Simulation summary

We ran ωB97M-V/SMD//B3LYP-D4 on the aqueous cleavage of the Si-Si bond of Si(SiH3)F2-SiH3 (a cluster model of silicon) by OH⁻ (no further explicit waters, etchant at 1 mol/L, associative path) (remark: this method missed its lab check; with so few waters the barrier may be far off) and found that its electronic part (gas phase) of the Gibbs activation barrier at 25 °C is 22.3 kJ mol⁻¹, its solvation part of ΔG_act (continuum model, T = 25 °C) is 16.6 kJ mol⁻¹, its zero-point energy contribution to the Gibbs free energy of activation at 25 °C is -4.5 kJ mol⁻¹, its thermal enthalpy term in the activation free energy at 25 °C is -1.1 kJ mol⁻¹ and its entropic component of the activation free energy (−TΔS, 25 °C) is 0.8 kJ mol⁻¹.

We ran ωB97M-V/SMD//B3LYP-D4 on the aqueous cleavage of the Si-C bond of SiF3-C2H5 (a cluster model of a low-k film, as made or after a plasma) by OH⁻ (3 further explicit waters, etchant at 1 mol/L, associative path) (remark: this method missed its lab check) and found that its electronic part (gas phase) of the Gibbs activation barrier at 25 °C is 154.2 kJ mol⁻¹, its solvation part of ΔG_act (continuum model, T = 25 °C) is -11.8 kJ mol⁻¹, its zero-point energy contribution to the Gibbs free energy of activation at 25 °C is -9.2 kJ mol⁻¹, its thermal enthalpy term in the activation free energy at 25 °C is -5.0 kJ mol⁻¹ and its entropic component of the activation free energy (−TΔS, 25 °C) is 12.9 kJ mol⁻¹.

When Si–N bond cleavage in Si(OH)₂F-NHSiH₃ (a silicon nitride cluster model) by HF₂⁻ with NH₄⁺ in aqueous solution (3 further explicit waters, etchant at 1 mol/L, its parts already together, associative path) is calculated with ωB97M-V/SMD//B3LYP-D4 (remark: this method missed its lab check; ωB97M-V's Si-N barriers are far below those from measured etch rates), the electronic part (gas phase) of the Gibbs activation barrier at 25 °C is -16.4 kJ mol⁻¹, the solvation part of ΔG_act (continuum model, T = 25 °C) is -19.0 kJ mol⁻¹, the zero-point energy contribution to the Gibbs free energy of activation at 25 °C is 17.7 kJ mol⁻¹, the thermal enthalpy term in the activation free energy at 25 °C is -5.6 kJ mol⁻¹ and the entropic component of the activation free energy (−TΔS, 25 °C) is 65.6 kJ mol⁻¹.

When the Si-O bond-breaking step in wet etching of Ga silicate by aqueous HF plus H₃O⁺ (cluster model Si(OH)₃-OGa(OH)₂(H₂O)) (3 further explicit waters, etchant at 1 mol/L, its parts already together, associative path) is calculated with ωB97M-V/SMD//B3LYP-D4 (remark: this method missed its lab check; the metal has fewer neighbors than in many solids, so may react far more easily than its film; the metal may hold too few waters; forms with a further bridge, which can be much lower, were left out), the electronic part (gas phase) of the Gibbs activation barrier at 25 °C is 17.2 kJ mol⁻¹, the solvation part of ΔG_act (continuum model, T = 25 °C) is 42.7 kJ mol⁻¹, the zero-point energy contribution to the Gibbs free energy of activation at 25 °C is -4.8 kJ mol⁻¹, the thermal enthalpy term in the activation free energy at 25 °C is -3.1 kJ mol⁻¹ and the entropic component of the activation free energy (−TΔS, 25 °C) is 4.5 kJ mol⁻¹.